According to PBE, hafnium titanate (001) (space group P2/c, monoclinic) (10.2 Å film) has a mean nearest-neighbour distance of 1.951 Å, a geometric slab thickness excluding atomic radii of 8.671 Å and a minimum nearest-neighbour distance of 1.843 Å.
According to r2SCAN, a substitutional silver impurity at the zinc site (site 3 of 3) in Mg₃Zn₅Te₈ (space group Pmm2, orthorhombic) (1 in 10) has a computed largest eigenvalue gap in the neighborhood of the Fermi level of 1.546 eV and a computed ε(lowest unoccupied) − ε(highest occupied) of 0.000 eV.
According to PBEsol, a sheet of SbGaSe2Te (remark: doubtful) has a CBM depth below vacuum of 4.4 eV.
According to LDA, Pt₂NiCuAl₄ (space group C2, monoclinic) has a density of states within about 0.4 eV of the Fermi energy of 0.297 states/eV per atom.
According to PET-MAD-S 1.6 (machine-learned potential), K2FCl (space group Pma2) has a ΔHf of -2.5 eV atom⁻¹.
At the PBEsol level, a substitutional aluminum impurity at the silicon site (site 3 of 3) in PbSi₃C₄ (space group P3m1, trigonal) (1 in 12) shows an a of 3.231 Å, a lattice constant c of 10.79 Å, an average of the 4 shortest interatomic distances from the doping site of 2.007 Å and a change in average atomic volume of 0.771 %.
According to PBEsol, neutral interstitial tellurium in MgCd₃ZnTe₅ (space group Cm, monoclinic) (30-atom cell) has a computed largest eigenvalue gap in the neighborhood of the Fermi level of 0.986 eV and a computed ε(lowest unoccupied) − ε(highest occupied) of 0.986 eV.
At the PBEsol level, TiTa₂ (0001) (space group P-3m1, trigonal) (8.5 Å film) shows a density of states within about 0.2 eV of the Fermi energy of 1.671 states/eV per atom.
At the r2SCAN level, Ge₂Si₃C₃Sn₂ (space group R3m, rhombohedral) shows a density of states within about 0.4 eV of the Fermi energy of 0.065 states/eV per atom.
According to LDA, a substitutional tin impurity at the gallium site in GaAlNP (space group Pmm2, orthorhombic) (1 in 8) has a density of states within about 0.4 eV of the Fermi energy of 0.070 states/eV per atom.
At the PET-OMat-S (machine-learned potential) level, Mg₄SSe₃ (11-20) (space group R3m, rhombohedral) (8.2 Å film) shows a specific surface energy of 0.5 J/m^2.
At the r2SCAN level, RuPt (11-20) (space group P-6m2, hexagonal) (9.6 Å film) shows a work function of 4.9 eV.